Relaxed structures from a DFT study of a free-standing (001) film of 6 cation layers cut from tetragonal (P42/nmc) ZrO2; indexed on a 3.6 × 3.6 × 5.2 Å cell, with 1 HCl taken up on each face per 26 Å² cell

They can include metastable forms, forms that only their symmetry keeps from distorting, and reference structures, such as a clean host or a free molecule. Many lattices were held, and may come from another functional. Learned potentials proposed many of the starting structures, and made any amorphous part.

A film (2 Cl, 2 H, 24 O and 12 Zr atoms), relaxed in r2SCAN+rVV10:
40
Lattice="5.0837 0 0 0 5.0837 0 0 0 31" pbc="T T F"
Cl 1.622 3.432 6.997
H 4.755 4.873 7.795
O 0.856 0.911 7.94
O 4.071 4.227 8.117
Zr 0.046 2.466 8.807
Zr 2.315 5.053 8.958
O 3.367 1.723 9.427
O 1.054 3.762 10.068
O 1.074 1.233 10.441
O 3.451 4.254 10.777
Zr 2.438 2.496 11.376
Zr 0.029 4.994 11.689
O 4.097 1.714 12.217
O 1.402 3.724 12.721
O 1.391 1.185 13.019
O 4.094 4.25 13.451
Zr 0.036 2.447 14.023
Zr 2.413 4.993 14.334
O 3.436 1.71 14.891
O 1.047 3.725 15.361
O 1.047 1.184 15.639
O 3.436 4.251 16.109
Zr 2.414 2.451 16.666
Zr 0.036 4.989 16.977
O 4.094 1.708 17.549
O 1.391 3.727 17.981
O 1.403 1.182 18.279
O 4.097 4.256 18.783
Zr 0.031 2.452 19.311
Zr 2.439 5.038 19.624
O 3.452 1.712 20.223
O 1.075 3.775 20.559
O 1.056 1.22 20.932
O 3.368 4.264 21.573
Zr 2.316 2.51 22.042
Zr 0.048 5.008 22.193
O 4.073 1.685 22.883
O 0.858 3.453 23.06
H 4.756 2.33 23.205
Cl 1.624 0.889 24.003

A film (2 Cl, 2 H, 24 O and 12 Zr atoms), relaxed in r2SCAN+rVV10:
40
Lattice="5.0837 0 0 0 5.0837 0 0 0 31.2" pbc="T T F"
Cl 1.486 3.512 7.024
H 0.709 0.587 7.205
O 0.883 0.966 8.077
O 3.957 4.13 8.322
Zr 5.036 2.623 8.955
Zr 2.431 5.005 9.164
O 3.39 1.676 9.656
O 1.072 3.753 10.221
O 1.065 1.218 10.596
O 3.469 4.212 10.952
Zr 2.406 2.46 11.553
Zr 0.034 5.014 11.854
O 4.075 1.699 12.407
O 1.39 3.732 12.881
O 1.38 1.194 13.189
O 4.084 4.252 13.627
Zr 0.017 2.458 14.196
Zr 2.408 4.997 14.506
O 3.423 1.714 15.068
O 1.04 3.732 15.531
O 1.034 1.19 15.81
O 3.426 4.256 16.281
Zr 2.399 2.458 16.839
Zr 0.024 4.998 17.149
O 4.08 1.715 17.724
O 1.377 3.736 18.152
O 1.39 1.191 18.451
O 4.083 4.264 18.956
Zr 0.016 2.461 19.485
Zr 2.426 5.047 19.796
O 3.439 1.721 20.396
O 1.062 3.785 20.731
O 1.042 1.23 21.104
O 3.355 4.274 21.745
Zr 2.303 2.52 22.214
Zr 0.034 5.018 22.365
O 4.059 1.695 23.056
O 0.843 3.462 23.232
H 4.743 2.341 23.376
Cl 1.61 0.898 24.176

A film (2 Cl, 2 H, 24 O and 12 Zr atoms), relaxed in r2SCAN+rVV10:
40
Lattice="5.0837 0 0 0 5.0837 0 0 0 31.2" pbc="T T F"
Cl 0.829 3.646 7.022
H 4.332 0.453 7.837
O 5.01 1.178 7.925
O 3.307 4.358 8.359
Zr 1.587 0.2 8.823
Zr 4.361 2.845 9.079
O 2.698 1.737 9.462
O 0.85 3.922 10.128
O 0.409 1.344 10.519
O 3.561 3.598 10.965
Zr 1.945 2.422 11.442
Zr 4.785 4.951 11.833
O 3.178 1.072 12.284
O 1.238 3.857 12.81
O 0.806 1.343 13.172
O 3.905 4.091 13.611
Zr 2.352 0.256 14.137
Zr 0.092 2.811 14.51
O 3.658 1.521 15.057
O 1.591 3.892 15.48
O 1.251 1.326 15.823
O 4.197 3.781 16.239
Zr 2.782 2.398 16.831
Zr 0.438 4.97 17.158
O 4.335 1.485 17.806
O 1.794 3.701 18.118
O 1.738 1.148 18.468
O 4.46 4.136 18.944
Zr 0.396 2.404 19.498
Zr 2.842 5.007 19.778
O 3.859 1.636 20.44
O 1.474 3.735 20.706
O 1.451 1.181 21.111
O 3.765 4.21 21.732
Zr 2.706 2.47 22.22
Zr 0.433 4.975 22.359
O 4.458 1.641 23.074
O 1.243 3.419 23.22
H 0.058 2.287 23.393
Cl 2.007 0.851 24.178
